First-principles data

- decomposition of adsorbed Al(CH<sub>3</sub>)<sub>3</sub> to adsorbed Al(CH<sub>3</sub>)<sub>2</sub> and CH<sub>3</sub> over Al/Rh-terminated RhAl(110) with 15.8 preadsorbed rhodium atoms per square nanometer, supercell area of 1.01 nm²: harmonic transition-state theory on rev-vdW-DF2 (remark: this method missed its lab check on clean surfaces' barriers; only an estimate, as no saddle converged; further bonds break past the saddle) log10 of the fraction of gas-phase collisions with the surface that lead to reaction at 300 °C 0.0
- C (Fd-3m), cleavage on the (311) plane, cut between atomic planes 0.80 Å apart, reconstructed in a cell of 4.36 × 5.03 Å at 107°: r2SCAN+rVV10 on r2SCAN geometries (remark: not checked against measurements) relaxed cleavage energy (sum over both faces, most stable structure found in r2SCAN) 10.16 J/m2
- cleavage of the Ga–N bond by aqueous F⁻ in the Ga(OH)<sub>2</sub>(H<sub>2</sub>O)-NHGa(OH)<sub>2</sub>(H<sub>2</sub>O) cluster model of GaN, with 3 extra explicit water molecules and 1 M etchant, route where the new group first attaches to the metal: r2SCAN-D4/SMD//B3LYP-D4 (remark: this method missed its lab check; includes the metal's uptake of water; the metal may hold too few waters; forms with a further bridge, which can be much lower, were left out) Gibbs free energy of the first transition state (Ga-F bond formation) relative to the separated reactants at 25 °C 7.7 kJ mol⁻¹
- gallium and phosphorus co-doped tetragonal-phase Hf<sub>0.5</sub>Zr<sub>0.5</sub>O<sub>2</sub> (P42/nmc), at 6.25% and 6.25% of cation sites, respectively, fully relaxed, single Hf<sub>14</sub>Zr<sub>14</sub>Ga<sub>2</sub>P<sub>2</sub>O<sub>64</sub> SQS: DFT-PBEsol (remark: the same calculation in r2SCAN+rVV10 missed its lab check; the tetragonal cell is distorted, and is tetragonal only on average) ⟨ε^S⟩, static relative permittivity 31.1, smallest principal value of ε<sub>r</sub>^S (static) 20.9, intermediate principal low-frequency dielectric constant at constant strain, ionic plus electronic 32.6, highest principal static relative permittivity at constant strain 39.8
- F-43m BP containing 6.7×10²⁰ cm⁻³ of Be_B defects (1.56% of B sites), periodic neutral impurities, r2SCAN lattice of the undoped host, spin-orbit coupling neglected: HSE06 on r2SCAN geometries (remark: not checked against measurements) Fermi level position below the VBM in a rigid-band model of the undoped host with the same number of holes 0.228 eV, density of states at the Fermi energy for a rigid-band model of the pristine host with equal hole density 4.5e+21 per eV per cm³
- monolayer H-MoTe<sub>2</sub> on a monolayer of polar Ga<sub>2</sub>Te<sub>3</sub> isostructural with α-In<sub>2</sub>Se<sub>3</sub>, 2×2 on √3×√3 cells, rotated by 30°, the polar layer strained to fit, as the polar layer's dipole switches from away from H-MoTe2 to toward it: HSE06 on r2SCAN+rVV10 geometries (remark: not checked against measurements) change in the valence band offset (H-MoTe2's edge minus the polar layer's) -0.823 eV, change in the conduction band offset (H-MoTe2's edge minus the polar layer's) -0.837 eV, change in the mean electrostatic potential at H-MoTe2's atoms relative to the polar layer's 0.814 V
- the reaction SiH4* → SiH3* + H* on Mo(321) precovered with 6.3 I per nm², 1.11 nm² cell: rev-vdW-DF2 (remark: this method missed its lab check on clean surfaces' barriers; an adsorbed state may be short-lived; it may split as it lands) E<sub>a</sub> from the adsorbed reactant 0.01 eV
- bare Pd(111) slab, surface Pd atom (bonded to 9 Pd, and to Cl of the adsorbate; level with the adsorbate-free surface's top heavy atom; one of 2 alike) beside intact adsorbed MoO2Cl2, adsorption density 0.95 nm⁻²: r2SCAN+rVV10 (remark: at best metastable, as a reacted form is lower) minimum Pd–Pd bond length 2.71 Å, length of the longest palladium–palladium bond 2.82 Å, length of the Pd-Cl bond to the adsorbed species 2.38 Å
- monoclinic HfO<sub>2</sub> (P2<sub>1</sub>/c), indium substituting for hafnium next to lutetium substituting for hafnium, charge -1, spin 1/2, about C1 symmetry, nucleus: In with 7 O at 2.11 to 2.38 Å, part of the defect, 2.28 Å from the atom with the most spin: r2SCAN on HSE06 geometries (remark: this charge is never the stable one; the isotropic part lacks core polarization) isotropic hyperfine coupling constant a<sub>iso</sub> for ¹¹⁵In -60.9 MHz, b(¹¹⁵In) (A∥ = a + 2b) -1.12 MHz
- clean GaAs(110), Cl atom (in Cl2HSi; bonded to Si; one of 2 alike) of reacted SiHCl3 (split into Cl2HSi (on As) and Cl (on Ga)), adsorption density 0.74 nm⁻²: r2SCAN+rVV10 (remark: other products may be lower) Cl–Si bond length 2.03 Å, vertical offset Δz from the highest non-H atom of the pre-adsorption surface 3.1 Å
- amorphous Ga-Zn-O with Ga:Zn = 2:1, O atom (bonded to 2 Ga and 1 Zn; 3.90 Å from the defect) at an O vacancy (charge 0; the missing O was bonded to 2 Ga and 1 Zn; nearest metals Ga at 1.5 Å, Ga at 1.6 Å, Zn at 2.4 Å, Zn at 3.1 Å and Ga at 3.2 Å): DFT-r2SCAN (remark: not checked against measurements; a learned potential made the glass; with the core hole its sign may differ) O 1s binding energy shift without final-state effects, relative to the O average in the defect-free film -0.53 eV, O 1s binding energy shift in the initial-state approximation, relative to the same atom without the defect -0.01 eV
- the first transition state in the aqueous cleavage of the Al-As bond of Al(OH)2(H2O)-AsH2 (a cluster model of AlAs) by water, 3 further explicit waters, in pure water, hydrolysis; at this point: Al-As breaks: B3LYP-D4/C-PCM Al–As distance to the leaving group 3.323 Å, imaginary frequency magnitude 126 cm⁻¹
- hexagonal La<sub>2</sub>O<sub>3</sub> (P-3m1), fluorine substituting for oxygen next to silicon substituting for lanthanum, charge +2, on the O site with 6 La at 2.73 Å, atom: Si with 4 O at 1.65 to 1.68 Å, part of the defect: r2SCAN ΔSCF (remark: such values missed their lab check; the frozen core may make Si's shifts 10 to 20% too large) Si 2p core-level binding energy shift relative to substitutional Si on the La site in charge state +1 0.09 eV, initial-state component of the Si 2p XPS chemical shift, referenced to silicon substituting for lanthanum in the +1 charge state 0.09 eV, Si 2p XPS shift due to final-state effects (referenced to silicon substituting for lanthanum in the +1 charge state) 0.00 eV
- V2N (P-31m), dissolved Zr, rich limits set by the pure elements or spontaneous vacancies, ignoring other compounds: RPBE on r2SCAN geometries (remark: the same calculation in r2SCAN missed its lab check) activation energy for V-vacancy-mediated diffusion at equilibrium under V-rich conditions, referenced to the most stable site 4.74 eV, activation energy for V-vacancy-mediated diffusion at equilibrium under N-rich conditions, referenced to the most stable site 3.47 eV
- 4H-SiC (P63mc), Mg on Si's site next to Si on C's site, 4H polytype, charge +3, spin 1/2, on the quasi-cubic site of C and the quasi-cubic site of Si, about Cs symmetry, nucleus: Mg with 3 C at 2.15 to 2.52 Å and 3 Si at 2.37 to 2.39 Å, part of the defect, 2.37 Å from the atom with the most spin: PBEsol on HSE06 geometries spin density integrated over the atom's Voronoi cell 0.121 electrons
- amorphous Ga-Zn-O with Ga:Zn = 1:1, Zn atom (bonded to 4 O; 3.42 Å from the defect) at an O vacancy (charge 0; the missing O was bonded to 2 Ga and 2 Zn; nearest metals Ga at 1.2 Å, Ga at 1.6 Å, Zn at 2.4 Å, Zn at 2.4 Å and Zn at 3.4 Å): HSE06 on r2SCAN geometries (remark: such values missed their lab check; a learned potential made the glass) ⁶⁷Zn quadrupolar coupling constant C_Q 21.3 MHz